Calculated properties

crystal	space group	system	theory	remark	result
amorphous InGaZnO4 of low density (5.53 g/cm³)	-	Zn atom (bonded to 4 O; 3.14 Å from the defect) at an O vacancy holding one H (charge -1; as H on metal; the missing O was bonded to 2 In and 1 Ga; nearest metals In at 1.9 Å, Ga at 1.9 Å, In at 2.1 Å, Zn at 3.9 Å and Zn at 3.9 Å)	HSE06 on r2SCAN geometries	such values missed their lab check; a learned potential made the glass; metals trap two of the electrons, and in HSE06 such forms are almost never as stable as charge +1; the sign means little, as η is near 1	quadrupole coupling C_Q of ⁶⁷Zn 22.8 MHz
wurtzite AlN with B on 25% of the cation sites, with the dopants filling adjacent basal planes in turn	-	stress-free, Al36B12N48 cell, single domain	DFT-r2SCAN	not checked against measurements	piezoelectric constant e33 1.33 C/m²; piezoelectric constant e31 -0.42 C/m²; piezoelectric constant e15 -0.36 C/m²; piezoelectric constant e31,f of a clamped film -0.78 C/m²
HfO2 on GaN(0001)	-	Ga atom (bonded to 4 N at 1.93 to 2.02 Å; 1.6 Å into the GaN from the interface at the N face (000-1) of GaN) in a stack	PBEsol ΔSCF on HSE06 geometries	atoms' shifts narrowly missed their lab check; one small model of the interface	core-level Ga 2p binding-energy shift (relative to the mean line inside the GaN) -0.05 eV; initial-state part of the Ga 2p shift (relative to the mean line inside the GaN) 0.00 eV; final-state (screening) part of the Ga 2p shift (relative to the mean line inside the GaN) -0.05 eV
additional Ga atom dissolved in a-SiC:H (42% H)	-	charge 0, mean over cells	DFT-r2SCAN	the glass is a bond-switching model; charge or spin leaves the guest in some cells	net spin moment (at the transition state of migration) 1 μB; distance from Ga to its nearest atom (at the transition state of migration) 1.95 Å; strain energy of the glass (at the transition state of migration) 3.06 eV
AlMe3 adsorbed on β-Si3N4(0001) with 6.0 OH and 6.0 NH per nm²	-	coverage 0.67 per nm², intact	ωB97M-V//r2SCAN+rVV10	not checked against measurements; the surface is metastable, as it has a lower form	adsorption energy (against half a free Al2Me6 molecule) -0.70 eV
the gas-phase dissociation Cu(acac)(OH2)⁻ (in loosely held pieces) → Cu(OH2)⁻ (as loosely held pieces) + acac	-	acac: acetylacetonato	ωB97M-V//ωB97X-D3(BJ)	not checked against measurements	dissociation energy at 0 K 2.67 eV
HN(CH3)2* → CH3NHCH2* + H* on Cu(111)	-	-	RPBE//rev-vdW-DF2	not checked against measurements	reaction energy (each species adsorbed separately) 1.02 eV
gaseous BH3(OH2)	-	name: aquatrihydridoboron	ωB97M-V//ωB97X-D3(BJ)	not checked against measurements; the ion is at best metastable; a dipole-bound anion wouldn't show in this basis	adiabatic electron affinity (the anion is in loosely held pieces) -0.03 eV
hydroxyl-covered β-Ga2O3(010) surface bearing 5.8 terminal and 5.8 bridging OH groups nm⁻²	-	reaction O-H* + InMe2(dmp) → O-InMe(dmp)* + CH4 (first ligand exchange; dmp = 3-dimethylaminopropyl), 1.37 nm² cell	ωB97M-V//r2SCAN+rVV10	r2SCAN+rVV10 missed its lab check on barriers; a higher saddle may lie on the way; a lower path may exist; other bonds change too	reverse barrier (from the adsorbed products) 1.86 eV
fluorite-type CoSi2	-	Ga atom occupying a Si lattice site	DFT-PBEsol	not checked against measurements	change in formation energy at a hydrostatic volume change of -1.5% 59 meV; change in formation energy at a hydrostatic volume change of +1.5% -58 meV; change in formation energy at -2% biaxial strain in the (001) plane 55 meV; change in formation energy at +2% biaxial strain in the (001) plane -62 meV; change in formation energy at -1% strain under uniaxial stress along [100] 9 meV; change in formation energy at +1% strain under uniaxial stress along [100] -10 meV
zinc substituting for tin in a free-standing black-phosphorus-like puckered SnS monolayer	-	-	r2SCAN+rVV10	-	most stable charge with Fermi level in mid gap 0.00 e
BN	F-43m, No. 216	interstitial F, with the pure elements as reservoirs	rev-vdW-DF2 with HSE06 band edges	a lower state may be missing; not checked against measurements	formation energy with Fermi level in mid gap 8.69 eV; most stable charge with Fermi level in mid gap 0.00 e
amorphous Si46N32C26H28 (SiCN:H, [H] = 21 at.%)	-	reaction Si-H + H2O → Si-OH + H2 of one molecule with one Si-H bond, at one 1.46 Å bond picked as typical, with the attacked Si bonded to 1 H and 3 N, and the leaving H to 1 Si, with the molecule beside it, before it reacts	r2SCAN+rVV10	the glass is a bond-switching model; other bonds change too	distance from the attacked Si to the leaving H 1.46 Å; distance from the attacked Si to the molecule's O 3.71 Å; distance from the molecule's O to the transferred H 0.99 Å; distance from the leaving H to the transferred H 2.12 Å
bare Ge(100), with buckled dimers (p(2×2))	-	F atom (bonded to Ge of the surface; F-surface Ge 1.77 Å) of reacted XeF2 (split into Xe (with no bond to the surface) and 2 × F (on Ge)), coverage 0.78 per nm²	PBEsol ΔSCF on r2SCAN+rVV10 geometries	not checked against measurements; other products may be lower	core-level F 1s binding-energy shift (relative to F bonded to Xe in gaseous XeF2) -2.97 eV
(01-12) facet of InF3	-	reaction In(Me2amd)* + F* + H(Me2amd)(g) → In(Me2amd)2* + HF(g) (Me2amd = N,N'-dimethylacetamidinate) at a top In atom (originally bonded to 6 F), 1.17 nm² cell	rev-vdW-DF2//r2SCAN+rVV10	not checked against measurements; a state may be metastable	reaction energy of the ligand's uptake 0.86 eV
Al3Ti	I4/mmm, No. 139	one Cl atom captured by the Ti monovacancy, Cl next to 3 Ti and 9 Al, one Al atom moved from its own site to a site of Ti	PBEsol on rescaled r2SCAN geometries	not checked against measurements	binding energy of interstitial Cl to the vacancy (positive if they attract, without zero-point energy) 3.23 eV; binding energy of interstitial Cl to the vacancy (positive if they attract, with zero-point energy from r2SCAN) 3.25 eV
clean C(100)-(2×1) surface of diamond, with symmetric dimers, after uptake of 15.8 O atoms/nm²	-	1.01 nm² cell	rev-vdW-DF2//r2SCAN+rVV10	a rebuilt layer, which a real surface needn't reach; r2SCAN+rVV10 missed its lab check on level shifts; r2SCAN+rVV10's magnetism here may be an artefact	shift of the vacuum level from the unmodified surface (against the potential deep in the slab) 2.78 eV
w-AlN	-	interstitial H, charge +1	DFT-r2SCAN	rough, as an atom is too loosely held to be harmonic	on-site force constant of H (softest direction) 0.9 eV/Å²; on-site force constant of H (intermediate direction) 0.9 eV/Å²; on-site force constant of H (stiffest direction) 45.4 eV/Å²
zincblende GeSi	-	Ga atom occupying a Ge lattice site, ordered model, charge -1, no free-carrier scattering	r2SCAN + T-matrix and Boltzmann transport	this method missed its lab check on dopants that give free carriers; the real, disordered material conducts heat much less well	lattice thermal conductivity at 300 K (1e17 defects/cm³) 128 W/(m K); lattice thermal conductivity at 300 K (1e18 defects/cm³) 128 W/(m K); lattice thermal conductivity at 300 K (1e19 defects/cm³) 126 W/(m K); lattice thermal conductivity at 300 K (1e20 defects/cm³) 115 W/(m K); lattice thermal conductivity at 300 K (1e21 defects/cm³) 75.9 W/(m K)
2H-Se2W	P63/mmc, No. 194	interstitial N	r2SCAN+rVV10	-	Bader charge of the N atom (defect charge +1) -1.34 e; Bader charge of the N atom (defect charge 0) -1.36 e; Bader charge of the N atom (defect charge -1) -1.35 e
the gas-phase dissociation SnCl2(NHMe2)⁺ → SnCl2 + HNMe2⁺	-	-	ωB97M-V//ωB97X-D3(BJ)	not checked against measurements	dissociation energy at 0 K 0.87 eV
gas-phase reaction InH2(NEtMe) → InH3 + MeN=CHMe	-	-	transition-state theory on CCSD(T)//PBE0-D3(BJ)	not checked against measurements	log10 of the high-pressure rate constant in s⁻¹ (200 °C) -1.5; log10 of the high-pressure rate constant in s⁻¹ (300 °C) 1.2; log10 of the high-pressure rate constant in s⁻¹ (400 °C) 3.0
amorphous SiO2 layer between (110)-oriented molybdenum electrodes with an additional 1.8 oxygen atoms per square nanometre	-	Mo atom (bonded to 1 Si at 2.38 Å and 10 Mo at 2.58 to 3.12 Å; in the electrode's outer plane) in a stack	PBEsol ΔSCF on r2SCAN geometries	atoms' shifts narrowly missed their lab check; one small model of the interface; the stack has a lower, rebuilt form	core-level Mo 3d5/2 binding energy (from the Fermi level, calibrated to one measured line) 227.76 eV; core-level Mo 3d binding-energy shift (relative to the mean line inside the electrode) -0.36 eV; initial-state part of the Mo 3d shift (relative to the mean line inside the electrode) -0.37 eV; final-state (screening) part of the Mo 3d shift (relative to the mean line inside the electrode) 0.01 eV
the aqueous conversion of [Zn(C3H4N2)(OH)(H2O)3]⁺ (trigonal bipyramidal, singlet, ligand bound by 1 ring N, protonated at ring N) to [Zn(C3H3N2)(H2O)5]⁺ (octahedral, singlet, ligand bound by 1 ring N)	-	balanced by liquid water; ligand, in any protonation state: imidazole	ωB97M-V/SMD//B3LYP-D4 with no outer waters	not checked against measurements	standard Gibbs energy change at 25 °C 19.0 kJ/mol